Computed values

Calculations on a suspended (010)-oriented film, 0.62 nm in thickness, of TiSi₂ (Fddd, no. 70) (at 300 K with current in the [100] direction, ordered chlorine adatoms on the upper surface at 4.9 per nm², 9 atomic planes, both surfaces ending in silicon and cut 0.72 Å above the nearest underlying titanium plane, axes a, b, c in order of increasing length) with r²SCAN (remark: not checked against measurements) yield a ballistic conductance per width of 2.33 G₀/nm, a ballistic conductance per cross-sectional area of 0.292 ×10¹⁵ S/m², a ratio to the bulk's ballistic conductance per area of 0.436, a ratio to the bulk's conductivity (at the same constant relaxation time) of 0.229 and a ratio to the clean film's ballistic conductance (along the same crystal direction) of 0.579.

Calculations on the surface reaction CH₃NH₂_ads → CH₃NH_ads + H_ads on NiSi(111), Ni/Si termination with RPBE//rev-vdW-DF2 (remark: not checked against measurements) yield a reaction energy (each species adsorbed separately) of -0.40 eV.

Calculations on a Ga atom (bonded to 4 O; 2.80 Å from the defect) at an O vacancy (charge +2; the missing O was bonded to 1 In, 2 Ga and 1 Zn; nearest metals Ga at 2.3 Å, In at 2.4 Å, Ga at 2.5 Å, Ga at 2.8 Å and Zn at 2.9 Å) in a-InGaZnO₄ with r²SCAN (remark: not checked against measurements; a learned potential made the glass; without the cell's charged background, about 0.2 eV higher per unit of positive charge; with the core hole its sign may differ) yield an initial-state Ga 1s binding-energy shift (relative to its element's mean in the defect-free film) of 0.14 eV and an initial-state Ga 1s binding-energy shift (relative to the same atom without the defect) of 0.19 eV.

Calculations on [Ga(C₂H₇NO)(C₂H₈NO)(OH)(H₂O)₂]3+ (solvent: water) (octahedral, singlet, ligand bound by 2 alcohol OH and 1 amine N, protonated at amine N and coordinated alcohol O ×2; ligand, in any protonation state: ethanolamine) with ωB97M-V/SMD//B3LYP-D4 with 12 explicit outer waters yield a total intrinsic atomic orbital charge on the outer waters of 0.61 e.

Calculations on Zn(C₂H₅)* → Zn* + C₂H₅* on Ru(0001) with RPBE//rev-vdW-DF2 (remark: this method puts whole depositions too far uphill) yield a reaction energy (each species adsorbed separately) of 0.16 eV.

With ωB97M-V//r²SCAN+rVV10 with a CCSD(T) cluster correction, we obtain for the reaction H(g) + H* → H2(g) (abstraction by a radical) at a surface Si atom on Si(110) surface covered with adsorbed hydrogen (surface cell area 1.25 nm²) (remark: not checked against measurements) a reaction energy (from the separated reactants to the separated products) of -1.05 eV, a reaction energy (from the separated reactants to the adsorbed products, before desorption) of -1.09 eV and a desorption energy of the gaseous product of 0.04 eV.

With rev-vdW-DF2//r²SCAN+rVV10, we obtain for the reaction O-H* + SiCl4 → O-SiCl3* + HCl (first ligand exchange) on hydroxylated anatase TiO₂(001) (4.7 terminal OH nm⁻²) (surface cell area 1.28 nm²) (remark: r2SCAN+rVV10 missed its lab check on barriers; a lower path may exist; a more strongly bound state lies off this path; the saddle covers only part of the step) an activation barrier (from the adsorbed state) of 0.73 eV and an overall barrier (largest rise from any state to a later one, desorption included) of 0.73 eV.

Calculations on Si–N bond cleavage in Si(NH₂)₃-N(CH₃)SiH₃ (a cluster model of SiCN) by HF together with H₃O⁺ in aqueous solution (associative mechanism, 3 additional explicit waters, preformed etchant complex at 1 mol/L) with r²SCAN-D4/SMD//B3LYP-D4 (remark: this method missed its lab check) yield a Gibbs energy of the reactant complex relative to the separated reactants (25 °C) of -44.6 kJ/mol, a Gibbs energy of the first transition state relative to the separated reactants (Si-F forms, 25 °C) of -25.5 kJ/mol, a Gibbs energy of the first intermediate relative to the separated reactants (adduct, 25 °C) of -105.6 kJ/mol, a Gibbs energy of the second transition state relative to the separated reactants (Si-O forms, 25 °C) of -74.3 kJ/mol, a Gibbs energy of the second intermediate relative to the separated reactants (adduct, 25 °C) of -87.7 kJ/mol and a Gibbs energy of the third transition state relative to the separated reactants (2 H transfers, 25 °C) of -85.4 kJ/mol.

Calculations on OCHCHCO adsorbed on Co(0001) with r²SCAN+rVV10//rev-vdW-DF2 (remark: the same calculation in rev-vdW-DF2 missed its lab check) yield an adsorption energy (negative if bound) of -2.39 eV and a formation energy (against H2O(g), CH4(g) and H2(g)) of 4.33 eV.

Calculations on the removal of one surface atom as HfBr4(g) on amorphous HfO₂ with an initial OH coverage of 6.7 nm⁻², after substitution of 6.7 OH/nm² by Br (surface unit cell of 1.20 nm²) with r²SCAN+rVV10 (remark: not checked against measurements; a rebuilt layer, which a real surface needn't reach; an upper bound; one patch of a glass that a learned potential made) yield a removal energy (at the easiest site found, with any ligands taken from the surface) of 3.96 eV.

With GGA-PBEsol, we obtain for the band of the antisymmetric Si-H stretch of SiH3 bonded to N (one mode per cell) at the reacting site after the step N-H* + SiH3(NiPr2) → N-SiH3* + HNiPr2 on β-Si3N4(0001) with 6.0 NH2 and 6.0 NH per nm² (1.5 nm² cell) (remark: such values missed their lab check in r2SCAN+rVV10; the product may have lower forms) a harmonic wavenumber of 2091 cm-1.

With rev-vdW-DF2, we obtain for the reaction Mo((CH3)3CN)2(N(CH3)2)2* → Mo((CH3)3CN)2(N(CH3)2)* + N(CH3)2* on Mo(110) precovered with 9.1 NH per nm² (1.75 nm² cell) (remark: this method missed its lab check on clean surfaces' barriers; the layer rearranges into a higher form than its reference, and a lower one may exist; it binds differently on the clean surface) an energy of the transition state less that on the clean surface, both relative to the gas of 3.74 eV.